crystal, symmetry, system, functional, result
Au2 Pd2 Zn7, C2/m, 197Au Mössbauer effect, r²SCAN, quadrupole splitting (QS) at the Au site 1.62 mm/s; zz component of the Au electric-field-gradient tensor in its principal axis system 13.9 ×10²¹ V/m²; asymmetry parameter of the electric field gradient at Au 0.78
Ge4 Ir1 Sr2 Zn3, P4̄m2, 193Ir Mössbauer effect, r²SCAN, quadrupole splitting (QS) at the Ir site -0.80 mm/s; zz component of the Ir electric-field-gradient tensor in its principal axis system -5.19 ×10²¹ V/m²; asymmetry parameter of the electric field gradient at Ir 0.00
Ag8 Au1 Zn2, C2/m, 197Au Mössbauer effect, r²SCAN, quadrupole splitting (QS) at the Au site -0.77 mm/s; zz component of the Au electric-field-gradient tensor in its principal axis system -7.21 ×10²¹ V/m²; asymmetry parameter of the electric field gradient at Au 0.26
Au4 Bi1 Sb1, Amm2, 197Au Mössbauer effect, r²SCAN, quadrupole splitting (QS) at the Au site 1.28 mm/s; zz component of the Au electric-field-gradient tensor in its principal axis system 11.9 ×10²¹ V/m²; asymmetry parameter of the electric field gradient at Au 0.35
Co1 Ir1 Pt1 Ti1, Pmmm, 193Ir Mössbauer effect, r²SCAN, quadrupole splitting (QS) at the Ir site 2.20 mm/s; zz component of the Ir electric-field-gradient tensor in its principal axis system 13.9 ×10²¹ V/m²; asymmetry parameter of the electric field gradient at Ir 0.38
Au1 Ba4 Br2 Ir1, P2/m, 197Au Mössbauer effect, r²SCAN+rVV10, quadrupole splitting (QS) at the Au site 1.60 mm/s; zz component of the Au electric-field-gradient tensor in its principal axis system 13.0 ×10²¹ V/m²; asymmetry parameter of the electric field gradient at Au 0.99
Ag1 Au1 P4, Cmmm, 197Au Mössbauer effect, r²SCAN, quadrupole splitting (QS) at the Au site 4.38 mm/s; zz component of the Au electric-field-gradient tensor in its principal axis system 41.3 ×10²¹ V/m²; asymmetry parameter of the electric field gradient at Au 0.00
Ir2 La1 O2 P2 Y1, P4mm, 193Ir Mössbauer effect, r²SCAN, quadrupole splitting (QS) at the Ir site 0.27 mm/s; zz component of the Ir electric-field-gradient tensor in its principal axis system 1.73 ×10²¹ V/m²; asymmetry parameter of the electric field gradient at Ir 0.11
Ti2Ir2Au, P4/mbm, 197Au Mössbauer spectrum, r²SCAN, quadrupole splitting (QS) at the Au site 1.87 mm/s; zz component of the Au electric-field-gradient tensor in its principal axis system 17.6 ×10²¹ V/m²; asymmetry parameter of the electric field gradient at Au 0.00
As2 Au2 Cs3 Rb1, Pm, 197Au Mössbauer effect, r²SCAN+rVV10, quadrupole splitting (QS) at the Au site -5.68 mm/s; zz component of the Au electric-field-gradient tensor in its principal axis system -53.5 ×10²¹ V/m²; asymmetry parameter of the electric field gradient at Au 0.03
AuTeSe4, C2/m, 197Au Mössbauer spectrum, r²SCAN+rVV10, quadrupole splitting (QS) at the Au site 3.58 mm/s; zz component of the Au electric-field-gradient tensor in its principal axis system 33.7 ×10²¹ V/m²; asymmetry parameter of the electric field gradient at Au 0.13
Au1 K3 Li1 O4, C2/c, 197Au Mössbauer effect, r²SCAN, quadrupole splitting (QS) at the Au site 4.37 mm/s; zz component of the Au electric-field-gradient tensor in its principal axis system 41.0 ×10²¹ V/m²; asymmetry parameter of the electric field gradient at Au 0.18